Relaxed structures from a DFT study of these cases:
- bulk polar (Pca21) ZrO2; stress-free
- bulk CsCl-type CoAl; stress-free
- a shorted capacitor of polar (Pca21) ZrO2 (001) between CoAl(110) electrodes; 8 cation planes thick, CsCl-type CoAl strained to fit the film, abrupt single-domain model

They can include metastable forms, forms that only their symmetry keeps from distorting, and reference structures, such as a clean host or a free molecule. Many lattices were held, and may come from another functional. Learned potentials proposed many of the starting structures, and made any amorphous part.

A periodic stack of film and electrode (40 Al, 40 Co, 96 O and 48 Zr atoms), relaxed in r2SCAN+rVV10 with its third lattice vector free:
224
Lattice="5.2694 0 0 0 15.1772 0 -1.6338 -6.7038 31.1449" pbc="T T T"
Zr 2.381 7.687 0.003
Zr 2.413 12.714 -0.002
Zr 5.025 10.016 0.118
Zr 5.028 15.119 0.067
Zr 2.354 2.602 0.207
O 3.263 5.93 0.585
O 0.621 6.638 0.622
O 3.29 11.06 0.729
O 0.693 11.743 0.666
O 3.281 0.914 0.776
O 0.624 1.591 0.824
O 3.966 13.667 1.214
O 1.334 14.113 1.235
O 3.957 3.593 1.284
O 1.291 4.044 1.301
O 3.94 8.608 1.29
O 1.32 9.054 1.293
Zr 2.716 -0.095 2.575
Zr 0.069 2.62 2.626
Zr 2.732 4.988 2.566
Zr 0.095 7.649 2.567
Zr 2.725 10.017 2.6
Zr 0.1 12.724 2.551
O 1.88 1.644 3.229
O 4.519 5.938 3.198
O 1.893 6.712 3.183
O 4.528 10.986 3.197
O 1.869 11.74 3.231
O 4.497 0.882 3.258
O 3.788 3.596 3.823
O 1.168 4.007 3.83
O 3.807 8.636 3.828
O 1.167 9.044 3.824
O 3.798 13.683 3.791
O 1.156 14.104 3.802
Zr -0.246 -0.1 5.113
Zr 2.393 2.615 5.123
Zr -0.242 4.966 5.124
Zr 2.396 7.672 5.122
Zr -0.233 10.01 5.119
Zr 2.394 12.723 5.106
O 3.232 0.866 5.748
O 0.598 1.639 5.735
O 3.225 5.923 5.715
O 0.595 6.714 5.715
O 3.245 10.99 5.741
O 0.612 11.746 5.756
O 1.32 -1.073 6.357
O 3.949 3.573 6.353
O 1.313 3.995 6.362
O 3.954 8.635 6.369
O 1.317 9.057 6.364
O 3.952 13.686 6.35
Zr 2.726 -0.099 7.642
Zr 0.087 2.613 7.647
Zr 0.092 12.723 7.643
Zr 2.725 4.966 7.651
Zr 0.097 7.661 7.66
Zr 2.727 10.009 7.656
O 1.888 1.641 8.249
O 4.546 5.897 8.202
O 1.91 6.732 8.215
O 4.525 0.852 8.257
O 4.516 10.991 8.284
O 1.875 11.746 8.304
O 3.8 -1.493 8.897
O 1.165 -1.077 8.908
O 3.81 3.562 8.879
O 1.168 3.997 8.888
O 3.803 8.631 8.912
O 1.182 9.063 8.9
Zr -0.253 -0.101 10.171
Zr 2.386 2.621 10.159
Zr -0.257 4.975 10.175
Zr 2.372 7.656 10.202
Zr -0.239 10 10.175
Zr 2.388 12.736 10.186
O 3.16 5.856 10.636
O 0.523 6.782 10.647
O 0.575 1.656 10.738
O 3.212 0.842 10.768
O 3.251 11.002 10.82
O 0.61 11.742 10.873
O 3.951 -1.496 11.443
O 3.907 3.548 11.397
O 1.297 4.005 11.403
O 1.273 9.085 11.439
O 1.311 -1.06 11.464
O 3.945 8.647 11.452
Zr 0.085 2.62 12.643
Zr 0.116 -2.434 12.727
Zr 2.751 -0.075 12.695
Zr 2.732 4.992 12.672
Zr 0.098 7.636 12.722
Zr 2.71 10.029 12.667
O -0.635 5.771 12.938
O 2.015 6.881 12.949
O -0.688 0.809 13.242
O 1.919 1.691 13.203
O 1.92 11.796 13.362
O 4.46 11.058 13.474
O 3.859 3.514 13.915
O 1.164 4.016 13.905
O 3.847 -1.488 13.988
O 1.221 -1.045 14.05
O 3.786 8.689 13.975
O 1.225 9.153 13.981
Zr 2.345 2.681 15.129
Zr -0.306 5 15.108
O 3.022 5.708 15.095
O 0.359 6.941 15.062
Zr 2.326 7.603 15.125
Zr -0.274 -0.063 15.21
Zr -0.256 9.971 15.198
Zr 2.404 -2.388 15.256
O 3.122 0.846 15.62
O 0.539 1.7 15.65
O 0.784 11.681 15.755
O 1.172 4.033 16.433
O 3.85 -1.375 16.527
O 3.772 3.522 16.468
O 3.874 8.633 16.507
O 3.654 11.247 16.489
O 1.175 9.174 16.572
O 1.205 -1.131 16.652
O 1.978 6.926 17.161
O -0.669 5.779 17.317
Zr -0.118 -2.639 17.531
Zr 2.613 5.073 17.497
Zr 2.677 0.107 17.601
Zr 0.014 2.614 17.583
Zr 0.097 7.641 17.614
Zr 2.677 9.823 17.793
O -0.66 0.761 17.988
O 1.964 1.922 18.052
O 1.557 -3.642 18.315
Co -0.495 5.175 19.114
Al 0.71 10.763 19.893
Co 2.003 -2.468 19.999
Co -0.633 1.327 19.978
Co 2.003 1.304 19.99
Al 3.378 3.276 20.01
Co -0.598 8.874 20.046
Co -0.612 -2.483 20.117
Al 0.69 -0.595 20.073
Co 2.074 5.143 20.055
Al 3.368 7.015 20.08
Al 3.346 -0.628 20.249
Al 0.735 3.292 20.229
Co 2.046 8.932 20.178
Al 3.408 -4.376 20.34
Al 0.724 6.984 20.29
O -0.608 4.434 20.918
Al 0.719 -2.492 22.117
Al 0.721 1.304 22.092
Al 3.341 1.302 22.094
Al 3.373 5.143 22.147
Al 3.351 -2.49 22.184
Co -0.595 -0.588 22.208
Co 2.016 -0.593 22.179
Co 2.06 3.217 22.195
Al 0.729 5.139 22.19
Co 2.066 7.014 22.242
Al 0.726 8.919 22.191
Al 3.364 8.921 22.206
Co -0.567 -4.369 22.282
Co 2.017 -4.366 22.262
Co -0.605 3.114 22.329
Co -0.596 7.066 22.322
Co -0.59 -2.468 24.247
Co 2.036 -2.461 24.237
Al 0.717 -0.569 24.229
Al 3.359 -0.568 24.225
Co -0.592 1.322 24.199
Co 2.037 1.317 24.178
Al 0.735 3.227 24.236
Co -0.599 5.128 24.214
Co 2.055 5.13 24.22
Al 0.729 -4.364 24.334
Al 3.36 -4.362 24.292
Al 3.353 3.224 24.273
Al 0.728 7.037 24.293
Al 3.365 7.035 24.31
Co -0.589 8.939 24.317
Co 2.047 8.922 24.289
Al 3.357 1.348 26.244
Co 2.018 3.225 26.247
Al 0.727 5.136 26.207
Al 0.72 -2.458 26.295
Al 3.361 -2.447 26.291
Co -0.593 -0.55 26.254
Co 2.038 -0.549 26.25
Al 0.723 1.341 26.257
Co -0.565 3.227 26.251
Al 3.36 5.125 26.298
Co -0.595 7.028 26.346
Co 2.047 7.026 26.338
Co -0.616 -4.352 26.385
Co 2.075 -4.355 26.366
Al 0.73 8.93 26.372
Al 3.368 8.912 26.379
Co 2.051 -2.344 28.247
Co -0.586 1.334 28.237
Co 2.023 1.334 28.249
Al 3.359 3.276 28.219
Co -0.464 5.04 28.199
Co 1.912 5.041 28.215
Co -0.615 -2.35 28.28
Al 3.353 -0.485 28.313
Al 0.758 -4.313 28.354
Al 0.716 -0.533 28.351
Al 0.724 7.072 28.416
Co -0.612 9.01 28.389
Co 2.1 8.98 28.367
Al 3.353 6.85 28.529
Al 3.38 -4.287 28.863
Al 0.715 3.22 28.937
O 1.952 -3.416 29.839
O -0.61 7.499 29.775
O 2.029 7.534 29.79
O -0.606 2.278 29.937
O -0.753 -3.275 29.989
O 1.962 2.296 29.965
Zr 3.388 -1.792 31.105
